Crystal  System  Theory  Remark  Result
Cl_Si in tetragonal MoSi2(110) (Mo/Si termination, site depth 4.5 Å)  -  rev-vdW-DF2  -  z(Cl) − z(top atoms of clean surface) -4.46 Å; off-centre displacement of the chlorine atom 0.09 Å; shortest d(Cl–Mo) 2.52 Å; shortest d(Cl–Si) 2.72 Å; partial charge on Cl from Bader analysis -0.65 e; Δr_max (host atoms) 0.16 Å
Cl in place of one Ru atom 4.3 Å below the Al-terminated RuAl(100) surface  -  rev-vdW-DF2  -  z(Cl) − z(top atoms of clean surface) -4.58 Å; off-centre displacement of the chlorine atom 0.52 Å; shortest d(Cl–Al) 2.35 Å; shortest d(Cl–Ru) 2.64 Å; partial charge on Cl from Bader analysis -0.88 e; Δr_max (host atoms) 0.28 Å
Ru(101̄0) with one top-layer Ru atom replaced by Cl  Cl relaxes off the site  rev-vdW-DF2  metastable, as the impurity lies lower away from the site  z(Cl) − z(top atoms of clean surface) 1.45 Å; off-centre displacement of the chlorine atom 2.13 Å; shortest d(Cl–Ru) 2.34 Å; partial charge on Cl from Bader analysis -0.44 e; Δr_max (host atoms) 0.12 Å
Cl in place of one Mo atom 4.4 Å below the Mo(110) surface  -  rev-vdW-DF2  -  z(Cl) − z(top atoms of clean surface) -4.70 Å; off-centre displacement of the chlorine atom 0.42 Å; shortest d(Cl–Mo) 2.46 Å; partial charge on Cl from Bader analysis -0.74 e; Δr_max (host atoms) 0.09 Å